Formula & Symmetry & Theory & Result \\
\hline
LiMn$_{2}$Si & Fm$\bar{3}$m & r2SCAN meta-GGA & net magnetization 0.00 Bohr magnetons per atom \\
ZrTa$_{2}$O$_{6}$(O$_{2}$) & F222 & HSE06 hybrid DFT & computed energy gap 3.62 eV \\
Ti$_{2}$TcAl & Fm$\bar{3}$m & r2SCAN meta-GGA & ρ 5.97 g cm⁻³; cohesive energy E$_{c}$ 5.32 eV/atom; density of states at the Fermi energy 0.354 per eV per atom \\
(001)-oriented CoTe surface & P4/nmm & r2SCAN+rVV10 & vacuum work function 4.57 eV \\
Ta$_{2}$PtSn$_{3}$ & Cmmm & r2SCAN meta-GGA & ρ 11.10 g cm⁻³; energy relative to competing phases 264 meV/atom; cohesive energy E$_{c}$ 5.25 eV/atom; density of states at the Fermi energy 0.50 per eV per atom \\
CaFe2O4-type NaV$_{2}$O$_{4}$ & - & r2SCAN+U & maximum local magnetic moment 1.46 μ_B; spontaneous magnetization 0.49 T; energy gain of the FM state over the most stable alternative spin configuration 16 meV per magnetic atom \\
Cs$_{35}$Au$_{36}$ & Pmm2 & r2SCAN meta-GGA & average energy of the filled Au d states -3.14 eV \\
Ba$_{3}$YN$_{3}$ & Cmc2$_{1}$ & r2SCAN+rVV10 & volume 22.8 Å³ per atom \\
Cs2TlNbSe4 & P212121 & HSEsol & net magnetization 0.00 Bohr magnetons per atom \\
BaCr$_{2}$TiO$_{6}$ & Cmcm & r2SCAN+U & formation energy from the elements -2.86 eV/atom \\
CrAgAl$_{2}$ & Pm & r2SCAN meta-GGA & maximum local magnetic moment 3.44 μ_B; spontaneous magnetization 0.00 T; magnitude of the spin polarization at the Fermi level 0.00 %; energy gain of the FM state over the most stable alternative spin configuration -52.8 meV per magnetic atom \\
(100)-oriented Ti$_{4}$Fe$_{2}$Pd$_{3}$Sn$_{4}$ surface & P4$_{2}$/nmc & r2SCAN meta-GGA & vacuum work function 4.34 eV \\
AgCuAl2Se4 & I-42m & derived from DFT (r2SCAN) & r2SCAN mean-field band gap underlying one-shot GW 1.10 eV \\
TiRhAs & Pnma & r2SCAN+rVV10 & K$_{0}$ 200 GPa \\
Mg2NbN3 & P21/c & r2SCAN meta-GGA & elastic shear modulus 133 GPa; E 315 GPa \\
Bi$_{2}$NiO$_{5}$ & P2$_{1}$/c & r2SCAN+U+rVV10 & ρ 8.94 g cm⁻³; energy relative to competing phases 45 meV/atom \\
RuSi$_{2}$O$_{6}$ & P2$_{1}$ & r2SCAN meta-GGA & formation energy from the elements -2.32 eV/atom \\
SrSc$_{2}$O$_{2}$ & Cmmm & r2SCAN meta-GGA & volume 20.3 Å³ per atom \\
Cs$_{5}$KAsI$_{3}$ & P2$_{1}$/m & r2SCAN meta-GGA & formation energy from the elements -1.23 eV/atom \\
(20$\bar{2}$1)-oriented TcMn$_{4}$Os$_{3}$ surface & P$\bar{6}$m2 & r2SCAN meta-GGA & γ$_{surf}$ 2.52 J/m^2 \\
YB3O6 & P1 & r2SCAN+rVV10 & elastic shear modulus 33 GPa; E 85 GPa \\
AlGe$_{2}$MoN$_{5}$ & Imm2 & r2SCAN meta-GGA & net magnetization 0.00 Bohr magnetons per atom \\
Zr$_{2}$AuIn$_{2}$ & I4/mmm & r2SCAN meta-GGA & computed energy gap 0.00 eV \\
Mn3CuC & Pm-3m & r2SCAN meta-GGA & net magnetization 0.00 Bohr magnetons per atom \\